HSE predicts that SbB$_3$O$_6$ [P6$_3$] has a calculated min. direct gap of 5.27 eV.

HSE predicts that Sr$_2$IrTaO$_6$ [P6$_3$/mmc] has a calculated min. direct gap of 3.20 eV and a calculated band gap in the presence of spin-orbit coupling of 2.61 eV.

HSE gives In10Ga4Se21 [P31c] a calculated min. direct gap of 1.40 eV.

r2SCANh predicts that CaY$_2$HfSe$_6$ [C2/m] has a calculated min. direct gap of 2.72 eV, a calculated band gap in the presence of spin-orbit coupling of 2.07 eV, a density of 5.05 g cm⁻³ and a signed distance to the hull of all other phases (positive above) of 13 meV atom⁻¹.

HSE gives Be$_2$GeO$_4$ [R-3] a calculated min. direct gap of 6.25 eV, a calculated band gap in the presence of spin-orbit coupling of 6.25 eV, a density of 3.90 g cm⁻³ and a signed distance to the hull of all other phases (positive above) of -24 meV atom⁻¹. In the lab, it shows a density of 3.868 g/cm³ (R-3).

HSE gives NaNiVO$_4$ [P4$_1$22] a calculated min. direct gap of 4.17 eV.

HSE gives GeSi$_2$O$_6$ [Pbcn] a calculated min. direct gap of 5.99 eV.

HSE gives AlPO4 [P-421c] a calculated min. direct gap of 7.30 eV.

HSE gives NaTaN2 [Pna21] a calculated min. direct gap of 4.09 eV.

HSE predicts that BaCaTi$_2$O$_6$ [C2/c] has a calculated min. direct gap of 5.96 eV, a calculated band gap in the presence of spin-orbit coupling of 5.91 eV, a density of 3.92 g cm⁻³ and a signed distance to the hull of all other phases (positive above) of 8 meV atom⁻¹.

HSE gives MoTe$_6$O$_6$F$_{30}$ [P-1] a calculated min. direct gap of 4.31 eV.

r²SCAN gives Cs$_2$Li$_3$Lu$_9$O$_{16}$ [P-3m1] a calculated min. direct gap of 4.18 eV.

HSE predicts that wurtzite AlAs [P63mc] has a calculated min. direct gap of 2.50 eV, a calculated band gap in the presence of spin-orbit coupling of 2.29 eV, a density of 3.69 g cm⁻³ and a signed distance to the hull of all other phases (positive above) of 6 meV atom⁻¹. In the lab, AlAs (F-43m) shows a smallest direct gap of 3.02 eV (300 K). In the lab, AlAs (cubic, F-43m) shows a density of 3.76 g/cm³ (300 K). In the lab, AlAs (zincblende, F-43m) shows a band gap of 2.15 eV (300 K, indirect, excitonic gap, photoluminescence).

HSE gives AgCuGa$_2$Te$_2$Se$_2$ [C2] a calculated min. direct gap of 1.19 eV and a calculated band gap in the presence of spin-orbit coupling of 1.03 eV.

HSE gives Hf$_2$ZrTa$_2$FeOs$_6$Ir$_3$Al$_5$ [P1] a calculated min. direct gap of 1.20 eV and a calculated band gap in the presence of spin-orbit coupling of 1.00 eV.

HSE predicts that CuHgPS$_4$ [Pna2$_1$] has a calculated min. direct gap of 1.93 eV and a calculated band gap in the presence of spin-orbit coupling of 1.93 eV.